Compound; System; Functional; Remark; Shortest lattice parameter [Å]; Second-longest unit-cell edge [Å]; Largest unit cell length [Å]; Cell volume divided by the number of formula units [Å³]; Δr_max from ideal atomic positions [Å]
8-formula-unit anatase TiO2 cell containing 1 substitutional In_Ti and 1 interstitial Li_i; minimum-energy configuration among those examined, no residual stress, sp. gr. Cm; r2SCAN+rVV10; not checked against measurements; 3.822; 3.851; 9.659; 35.54; 0.47
anatase TiO2 with 2 Sc for Ti and 1 O vacancy in 16 formula units; lowest arrangement found, stress-free, space group Pm; r2SCAN+rVV10; not checked against measurements; 3.786; 3.793; 9.717; 34.89; 0.44
α-PbO2 form of TiO2 co-doped on the Ti sublattice with 1 Dy and 1 Ta per 8 formula units; most favorable arrangement found, C2 symmetry, no external stress; r2SCAN+rVV10; "not checked against measurements; the α-PbO2-type cell is partly reconstructed; the α-PbO2-type cell's phonons weren't tested"; 4.646; 4.973; 5.417; 31.23; 0.69
TiO2 in the anatase structure with Ti-site substitution of 2 Zr per 8 f.u.; P-1, one SQS, σ_ij = 0; r2SCAN+rVV10; not checked against measurements; 3.829; 3.831; 9.861; 36.16; 0.16
anatase TiO2 supercell of 8 formula units with 1 Al and 1 Sb substituting for Ti; minimum-energy configuration among those examined, no residual stress, sp. gr. P-42m; r2SCAN+rVV10; not checked against measurements; 3.765; 3.765; 9.614; 34.06; 0.06
anatase TiO2 with 1 Sr for Ti and 2 interstitial H in 8 formula units; lowest arrangement found, stress-free, space group P2; r2SCAN+rVV10; not checked against measurements; 3.755; 3.755; 10.644; 37.51; 1.00
16-formula-unit anatase TiO2 cell containing 1 substitutional Y_Ti and 1 interstitial H_i; lowest-energy configuration found, zero stress, space group Pm; r2SCAN+rVV10; not checked against measurements; 3.795; 3.800; 9.721; 35.04; 0.56
CaZrO3 in the ilmenite (FeTiO3-type) structure; space group R-3, zero stress; r2SCAN+rVV10; "not checked against measurements; the ilmenite-type cell's phonons weren't tested"; 5.570; 5.570; 15.113; 67.67; 0.07
anatase TiO2 supercell of 12 formula units with 2 Zn and 4 Ta substituting for Ti; minimum-energy configuration among those examined, no residual stress, sp. gr. P-1; r2SCAN+rVV10; not checked against measurements; 3.810; 3.811; 9.902; 35.95; 0.17
α-PbO2 form of TiO2 co-doped on the Ti sublattice with 1 Ca and 2 Ta per 16 formula units; most favorable arrangement found, C2 symmetry, no external stress; r2SCAN+rVV10; "not checked against measurements; the α-PbO2-type cell's phonons weren't tested"; 4.601; 4.955; 5.545; 31.60; 0.34
α-PbO2-type TiO2 with 2 Ga for Ti and 1 W for Ti in 8 formula units; lowest arrangement found, stress-free, space group P1; r2SCAN+rVV10; "not checked against measurements; the α-PbO2-type cell's phonons weren't tested"; 4.537; 4.896; 5.518; 30.64; 0.15
Pb-doped, O-deficient anatase TiO2 (1 Pb_Ti + 1 V_O in 8 f.u.); minimum-energy configuration among those examined, no residual stress, sp. gr. Cm; r2SCAN+rVV10; "not checked against measurements; the anatase cell is partly reconstructed"; 3.625; 3.829; 10.580; 36.33; 1.03
brookite TiO2 with 1 Al for Ti and 1 V for Ti in 8 formula units; most favorable arrangement found, P1 symmetry, no external stress; r2SCAN+rVV10; "not checked against measurements; the brookite cell's phonons weren't tested"; 5.083; 5.397; 9.071; 31.10; 0.20
baddeleyite-type TiO2 with 6 Hf for Ti in 8 formula units; one special quasirandom structure, stress-free, space group P1; r2SCAN+rVV10; "not checked against measurements; the baddeleyite-type cell's phonons weren't tested"; 5.019; 5.114; 5.193; 32.88; 0.16
baddeleyite-type TiO2 with 4 Hf for Ti in 8 formula units; one special quasirandom structure, stress-free, space group P1; r2SCAN+rVV10; "not checked against measurements; functionals give different forms of the baddeleyite-type cell; the baddeleyite-type cell's phonons weren't tested"; 4.899; 4.975; 5.338; 32.32; 0.40
α-PbO2-type TiO2 co-doped with 1 Be on Ti sites and 2 F on O sites in 16 formula units; most favorable arrangement found, P1 symmetry, no external stress; r2SCAN+rVV10; "not checked against measurements; the α-PbO2-type cell is partly reconstructed; the α-PbO2-type cell's phonons weren't tested"; 4.534; 4.886; 5.505; 30.49; 1.24